Simulation summary

compound; space group; system; functional; remark; result; measured
In6AlP3As4; Cm; Si substituting for As (site 4 of 4), 1 in 12; AM05; doubtful: it includes the strain energy of another functional's geometry; substitution energy 0.98 eV; -
Rh4MgSr2As3; C222; Au_Rh center (site 2 of 3), 1 in every 12 substituted; rev-vdW-DF2; doubtful: it includes the strain energy of another functional's geometry; substitution energy 0.85 eV; -
Bi3SbS6; Cmc21; -; r²SCAN; -; hole mass (harmonic mean over directions) 1.099 m_e; -
ordered Hf0.5Ti2.5VN2; Pm; -; BLYP; -; density of states within about 0.4 eV of the Fermi level 0.604 states/eV per atom; -
K4H3F; I4/mmm; neutral V_F center, 32-atom cell, chemical potentials of the pure elements; HSE06; doubtful: it includes the strain energy of another functional's geometry; formation energy 6.29 eV; -
ordered Cd0.4Hg0.6S0.6Se0.4(010); Imm2; 8.5 Å thick layer; r²SCAN; -; surface energy 0.27 J/m²; -
Cs3Rb2I5; C2/m; (100) surface, 7.6 Å film; r²SCAN; -; ionization energy 4.85 eV; -
scandium oxyfluoride (ScOF); Fddd; -; r²SCAN+D3(BJ); -; "theoretical widest gap near the Fermi level 5.319 eV; theoretical gap between filled and empty levels 5.319 eV"; -
CoYBN; P4/nmm; -; r²SCAN; -; "lattice constant a 3.464 Å; lattice constant c 7.460 Å"; -
spinel MgGa2O4; Fd-3m; -; SevenNet-l3i5 (machine-learned potential); -; bulk modulus 161 GPa; bulk modulus = 192 GPa (spinel, single crystal, 298 K, derived from measured elastic stiffnesses)
GaAlSiO5; Cmc21; -; HSE06; doubtful: it includes the strain energy of another functional's geometry; formation energy -2.57 eV per atom; -
HfZr3N4O2; Amm2; -; HSE06; -; theoretical band gap 2.77 eV; -
YBiO3; R3c; Si substituting for Bi, 1 in 6; r²SCAN; -; "net spin moment of the cell 1 μB; largest spin moment on one atom 0.297 μB"; -
Sc6InS4; P21/m; -; HISS; -; density of states within about 0.4 eV of the Fermi level 0.405 states/eV per atom; -
Ba3Bi4O12; Im-3; neutral Bi interstitial, 38-atom cell; HSE06; -; density of states within about 0.4 eV of the Fermi level 0.067 states/eV per atom; -
AlFeF6; R-3; neutral V_Al center, cell size N_atoms = 32; r²SCAN+rVV10; -; "theoretical widest gap near the Fermi level 1.817 eV; theoretical gap between filled and empty levels 1.817 eV"; -
GaIn2N3(10-10); P-3m1; 8.3 Å thick layer; vdW-DF; doubtful: it includes the strain energy of another functional's geometry; surface energy 1.65 J/m²; -
L12 SnPt3; Pm-3m; -; r²SCAN; -; density of states within about 0.4 eV of the Fermi level 0.317 states/eV per atom; -
AgBa2Si; -; thin film exposing the (11-20) face, roughly 9 angstroms thick, using the ordered phase's crystallographic axes, outermost silver atoms replaced by zinc; r²SCAN; -; work function 2.49 eV; -
AuPt2Ba6; P-31m; neutral Au_Pt center, cell size N_atoms = 27; HSE03; -; density of states within about 0.4 eV of the Fermi level 0.657 states/eV per atom; -
Zr2PdAl; P4/mmm; (110) surface, 6.4 Å film; PBEsol; -; density of states within about 0.2 eV of the Fermi level 0.837 states/eV per atom; -
Cu3Fr3As2; R-3m; S_As center, 1 in every 8 substituted; HSE06; doubtful: it includes the strain energy of another functional's geometry; substitution energy 0.06 eV; -
InCuSiTe4; I-4; Co_Cu center, 1 in every 5 substituted; PBEsol; -; "net spin moment of the cell 2 μB; largest spin moment on one atom 1.493 μB"; -
Nb4W3; Cm; (010) surface, 6.4 Å film; HSE06; -; theoretical band gap 0.00 eV; -